Calculated properties

Crystal & Symmetry & Case & Method & Remark & Result & experimental value \\
\hline
La2PtAu3Al4 & P-4m2 & - & r2SCAN+SOC & - & mean density of states in a window of roughly ±0.4 eV centred on E$_F$ 0.523 states/eV per atom & - \\
cubic Zn$_3$N$_2$ & - & point defect Ga$_\text{Zn}$, 1 in 24 & GGA-PBEsol & doubtful & ΔE$_{sub}$ 0.07 eV & - \\
Zn$_2$BiVO$_6$ & P$\bar{1}$ & point defect Cd$_\text{Bi}$, 1 in 4 & r2SCAN+rVV10 & - & total spin magnetic moment of the cell 1 Bohr magnetons; max. atomic spin moment m$_s$ 0.510 Bohr magnetons & - \\
La3InO3 & C2/m & - & BEEF-vdW & doubtful & mean density of states in a window of roughly ±0.4 eV centred on E$_F$ 0.315 states/eV per atom & - \\
Ba$_2$YNbO$_6$ & Fm$\bar{3}$m & (110) face, 5.9 Å film & GGA-PBEsol & - & surface energy 1.24 J/m2 & - \\
MgZrPtAg & F$\bar{4}$3m & point defect Ta$_\text{Zr}$, 1 in 8 & BEEF-vdW & doubtful: it includes the strain energy of another functional's geometry & ΔE$_{sub}$ 1.39 eV & - \\
UOTe & P4/nmm & - & HSE03 & - & max. atomic spin moment m$_s$ 1.742 Bohr magnetons & ordered moment = 2 μB (PbFCl type, for U) \\
PtPdSe4 & C2/m & sheet, 2 layers & optB86b-vdW & - & electron work function 5.09 eV & - \\
La6SnGe & P4/mmm & - & GGA-PBEsol & - & mean density of states in a window of roughly ±0.4 eV centred on E$_F$ 1.139 states/eV per atom & - \\
Nb$_5$Si$_2$P & Fmmm & - & r²SCAN & - & lattice parameter along the a axis 9.242 Å; unit cell dimension b 9.245 Å; c-axis lattice parameter 11.85 Å & - \\
SiC & P3m1 & point defect Cu$_\text{Si}$ (site 5 of 5), 1 in 35 & MACE-MPA-0 (machine-learned potential) & - & ΔE$_{sub}$ 3.51 eV & - \\
Au2Sb & P63/mmc & (11-20) surface, 10.4 Å film & MS-PBEl & - & electron work function 4.64 eV & - \\
La2IrAu3Ga4 & P-4m2 & neutral Au vacancy (5-fold site), 30-atom cell, from the pure elements & vdW-DF-cx & doubtful: it includes the strain energy of another functional's geometry & E$_f$ 1.67 eV & - \\
Y$_2$Se$_3$ & Fddd & (001) face, 12.1 Å film & GGA-PBEsol & - & ionisation energy 5.22 eV & - \\
MgCdZnSe3 & Imm2 & (010) surface, 8.3 Å film & SCAN+rVV10 & - & ionisation energy 6.11 eV & - \\
W$_6$Ag & C2/m & (001) face, 10.5 Å film & HSE & - & calculated band gap E$_g$ 0.00 eV & - \\